{"compound": "ordered Si₀.₅Ge₀.₅", "space_group": "Imm2, No. 44", "system": "Sn_Ge, site fraction 1/16", "method": "GGA-PBE", "calculated gap between filled and empty levels [eV]": 0.000}